{"compound": "AlAu2InLa", "space_group": "#129", "method": "r2SCAN", "L*": 79, "redness (a*)": -4, "b* (CIELAB color)": 14, "chroma C*": 15}
{"compound": "AlLaMgZn2", "space_group": "#119", "method": "r2SCAN", "L*": 81, "redness (a*)": -1, "b* (CIELAB color)": 0.00, "chroma C*": 1}
{"compound": "B4RhTm", "space_group": "#55", "method": "r2SCAN", "L*": 71, "redness (a*)": 2, "b* (CIELAB color)": -1, "chroma C*": 2}
{"compound": "Bi4Pd8Se", "space_group": "#25", "method": "r2SCAN", "L*": 82, "redness (a*)": 0.00, "b* (CIELAB color)": 4, "chroma C*": 4}
{"compound": "Al2BaMgRh", "space_group": "#123", "method": "r2SCAN", "L*": 72, "redness (a*)": 0.00, "b* (CIELAB color)": -5, "chroma C*": 5}
{"compound": "In3SnY2", "space_group": "#25", "method": "r2SCAN", "L*": 83, "redness (a*)": 1, "b* (CIELAB color)": 4, "chroma C*": 4}
{"compound": "AsCaClYb", "space_group": "#160", "method": "r2SCAN+rVV10", "L*": 55, "redness (a*)": -3, "b* (CIELAB color)": -3, "chroma C*": 4}
{"compound": "Ge2La2Te", "space_group": "#166", "method": "r2SCAN+rVV10", "L*": 72, "redness (a*)": 8, "b* (CIELAB color)": 8, "chroma C*": 11}
{"compound": "In2PPd6", "space_group": "#189", "method": "r2SCAN", "L*": 82, "redness (a*)": -4, "b* (CIELAB color)": 8, "chroma C*": 9}
{"compound": "Sc4BCl6", "space_group": "Pbam", "method": "r2SCAN", "L*": 54, "redness (a*)": 5, "b* (CIELAB color)": 23, "chroma C*": 23}
{"compound": "CrFeMn", "space_group": "#107", "method": "r2SCAN", "L*": 78, "redness (a*)": 1, "b* (CIELAB color)": 0.00, "chroma C*": 1}
{"compound": "Zr3Ge2", "space_group": "P4/mbm", "method": "r2SCAN", "L*": 75, "redness (a*)": -1, "b* (CIELAB color)": 4, "chroma C*": 4}
{"compound": "AgGaPdZn", "space_group": "#216", "method": "r2SCAN", "L*": 76, "redness (a*)": 18, "b* (CIELAB color)": 6, "chroma C*": 19}
{"compound": "Al4Cu3GaSr2", "space_group": "#115", "method": "r2SCAN", "L*": 84, "redness (a*)": -4, "b* (CIELAB color)": 13, "chroma C*": 13}
{"compound": "AsGaSe2Y4", "space_group": "#10", "method": "r2SCAN", "L*": 63, "redness (a*)": 3, "b* (CIELAB color)": 1, "chroma C*": 3}
{"compound": "Cu3O12V4Y", "space_group": "#12", "method": "r2SCAN+U", "L*": 54, "redness (a*)": -2, "b* (CIELAB color)": -1, "chroma C*": 2}
{"compound": "NiRh2S2", "space_group": "#72", "method": "r2SCAN", "L*": 83, "redness (a*)": 0.00, "b* (CIELAB color)": 4, "chroma C*": 4}
{"compound": "Al3LaZn2", "space_group": "#12", "method": "r2SCAN", "L*": 84, "redness (a*)": 0.00, "b* (CIELAB color)": 0.00, "chroma C*": 1}
{"compound": "AgLa4OSn", "space_group": "#63", "method": "r2SCAN", "L*": 73, "redness (a*)": 1, "b* (CIELAB color)": 3, "chroma C*": 4}
{"compound": "AlDy2Ni2", "space_group": "#71", "method": "r2SCAN", "L*": 79, "redness (a*)": 0.00, "b* (CIELAB color)": 2, "chroma C*": 2}
{"compound": "PS3Ti3", "space_group": "#214", "method": "r2SCAN", "L*": 69, "redness (a*)": -4, "b* (CIELAB color)": 11, "chroma C*": 12}
{"compound": "BaCuGeNi", "space_group": "#160", "method": "r2SCAN", "L*": 76, "redness (a*)": -6, "b* (CIELAB color)": 17, "chroma C*": 18}
{"compound": "quadruple perovskite BiCr4Cu3O12", "space_group": "#204", "method": "r2SCAN+U", "L*": 55, "redness (a*)": -2, "b* (CIELAB color)": -6, "chroma C*": 6}
{"compound": "AgAu3Ca2", "space_group": "#8", "method": "r2SCAN", "L*": 81, "redness (a*)": -7, "b* (CIELAB color)": 0.00, "chroma C*": 7}